[r2SCAN] Cd-substituted InP (F-43m, 1.56% Cd occupancy on the In site, 3.1×10²⁰ cm⁻³), neutral dopants in a periodic supercell, lattice constants fixed at the undoped r2SCAN+rVV10 values, without SOC (remark: not checked against measurements): free-hole-to-acceptor ratio p/N_A = 1
[r2SCAN ΔSCF on r2SCAN+rVV10 geometries] pristine Mo(110), C atom (bonded to 3 H and O) of intact adsorbed MeOH, adsorbate coverage of 0.89 per nm² (remark: not checked against measurements; at best metastable, as a reacted form is lower): core-level C 1s binding-energy shift (relative to C bonded to 3 H and O in gaseous MeOH, after adding the adsorbate-free surface's work function) = -1.22 eV, initial-state part of the C 1s shift (relative to C bonded to 3 H and O in gaseous MeOH, after adding the adsorbate-free surface's work function) = 1.51 eV, final-state (screening) part of the C 1s shift (relative to C bonded to 3 H and O in gaseous MeOH, after adding the adsorbate-free surface's work function) = -2.73 eV